Calculated properties

According to r2SCAN ΔSCF on HSE06 geometries, an O atom (bonded to 1 H at 0.98 Å, 1 Ga at 1.99 Å and 1 In at 2.18 Å; bonded to the added H; 5.4 Å into the amorphous InGaZn4O7 from the interface) at Si on Zn's site with added H (charge +3; 3.7 Å into the amorphous InGaZn4O7 from the interface) in a stack of amorphous HfO2 on amorphous InGaZn4O7 (remark: atoms' shifts narrowly missed their lab check; one small model of the interface; includes a wider rearrangement of the stack) has a core-level O 1s binding-energy shift (relative to the mean line inside the amorphous InGaZn4O7 without the defect) of 2.10 eV.
According to r2SCAN+rVV10, a surface N atom (bonded to 2 H and Hf, and to N of the adsorbate; 1.1 Å above the adsorbate-free surface's top heavy atom) beside reacted NF3 (split into F2N (on N) and F (on Hf)) on aminated (001)-oriented monoclinic HfO2 with surface densities of 3.8 nm⁻² for bridging NH2 and 3.8 nm⁻² for bridging OH (0.95 nm⁻² coverage) (remark: the surface is metastable, as it has a lower form; other products may be lower) has a shortest bond length N-H of 1.02 Å, a longest bond length N-H of 1.03 Å, a bond length N-Hf of 2.54 Å and a bond length N-N (to the adsorbate) of 1.39 Å.
At the G0W0@ωB97X-D3(BJ)//ωB97X-D3(BJ) level, gaseous GeBr3I (name: tribromoiodogermane) (remark: not checked against measurements) shows a binding energy of occupied level 8 (counted from the highest, with levels of like energy grouped) of 22.0 eV, a binding energy of occupied level 9 (counted from the highest, with levels of like energy grouped) of 24.5 eV and a binding energy of occupied level 10 (counted from the highest, with levels of like energy grouped) of 25.4 eV.
At the r2SCAN on HSE06 geometries level, a Be-on-Al substitution next to a Zn-on-Al substitution in aluminum nitride (charge +1, spin 3/2, about Cs symmetry, nucleus: Al with 4 N at 1.87 to 1.92 Å, 3.79 Å from the atom with the most spin, mean of 2 alike) (remark: a lower, rearranged state exists; a state with opposed spins is lower; the ground state is unsure) shows a quadrupole coupling eQVzz/h of ²⁷Al of 3.74 MHz and a net spin on the atom (in its Voronoi cell) of -0.003 electrons.
At the HSE06 on r2SCAN geometries level, an O atom (bonded to 1 In and 3 Zn; 3.90 Å from the defect) at an O vacancy with one H 3.6 Å away (charge -1; as H on metal; the missing O was bonded to 2 In and 2 Zn; the metals nearest to the vacant site are In at 1.8 Å, In at 2.1 Å, Zn at 2.3 Å, Zn at 2.4 Å and In at 3.5 Å) in amorphous mixed oxide of indium, gallium and zinc in the atomic proportions 1:1:4 (remark: such values missed their lab check; a learned potential made the glass; it may ionize in a larger cell; metals trap two of the electrons, and in HSE06 such forms are almost never as stable as charge +1) shows a quadrupole coupling C_Q of ¹⁷O of 2.25 MHz.
According to LAK on r2SCAN geometries, a Ga atom (bonded to 4 O; 3.26 Å from the defect) at interstitial H (charge -1; as a hydroxyl; nearest metals Ga at 2.4 Å, Ga at 2.5 Å, Ga at 2.6 Å, Ga at 3.1 Å and Ga at 3.2 Å) in amorphous Ga-Zn mixed oxide with a molar Ga-to-Zn ratio of 5:1 (remark: such values missed their lab check; a learned potential made the glass; metals trap two of the electrons; includes a lasting rearrangement of the glass) has a quadrupole coupling C_Q of ⁷¹Ga of 20.1 MHz.
According to RPBE ΔSCF on r2SCAN+rVV10 geometries, a Si atom (bonded to O and 3 C) of intact adsorbed SiMe3(OH) on bare Mo(110) (coverage 0.89 per nm²) (remark: its lab check passed, but had no case like this; the hole is probably overscreened in this small cell) has a core-level Si 2p3/2 binding energy (from the Fermi level, calibrated to one measured line) of 101.59 eV.
At the optB88-vdW//rev-vdW-DF2 level, the reaction Ir(EtCp)(cod)* → Ir(cyclo[CCH2CH2CHCHCH2CH2CH])(EtCp)* + H* on Ir(211) precovered with 5.5 H per nm² (1.82 nm² cell, cod: 1,5-cyclooctadiene) (remark: the same calculation in rev-vdW-DF2 missed its lab check on clean surfaces' barriers; an adsorbate's ring lies on the surface, and has nearly left its metal; the barrier may be far too high, as the path may not begin at the reactant's lowest pose) shows an activation barrier from the adsorbed reactant of 0.74 eV.
At the r2SCAN ΔSCF on r2SCAN+rVV10 geometries level, a C atom (in C6H17HfN2S; bonded to 3 H and C; one of 2 alike) of the adsorbed product of the step O-Hf(NEtMe)3* + H2S → O-Hf(NEtMe)2(SH)* + HNEtMe (earlier: Hf(NEtMe)4 binds at O-H and loses NEtMe as HNEtMe) on hydroxylated α-cristobalite SiO2(101) (single silanols, 4.9 OH/nm²) (0.61 nm⁻² coverage) (remark: its lab check passed, but had no case like this; the product may have lower forms) shows a core-level C 1s binding energy (from the vacuum level of the adsorbate-free surface, calibrated to one measured line) of 289.69 eV.
According to ωB97M-V//r2SCAN+rVV10, Mo(CO)6 on clean GaAs(110) (associative (non-dissociative) adsorption at 0.74 nm⁻²) (remark: the same calculation in r2SCAN+rVV10 missed its lab check) has an adsorption energy (negative if bound) of -0.66 eV.
According to GGA-PBEsol, the band of the In-O stretch of OH bonded to Ga and In (mixed with the Ga-O stretch of OH bonded to Ga and In; one mode per cell) at the reacting site after the step O-H* + AlMe3 → O-AlMe2* + CH4 on OH-terminated amorphous InGaZnO4 (6.9 OH nm⁻²) (1.2 nm² surface cell) (remark: one small patch, and a learned potential made the glass; the product may have lower forms) has a mean length of the stretching bonds of 2.108 Å.
According to DD-RSH-CAM, a Rh-on-Al substitution in tetragonal ordered Ga0.5Al0.5Sb in #115 (ordered alloy) (remark: spin-orbit coupling matters here, and is left out; less sure for a partly filled d or f shell; a charge may not be stable) has a transition level above valence band (-1/-2) of 1.00 eV and a transition level below conduction band (-1/-2) of 0.16 eV.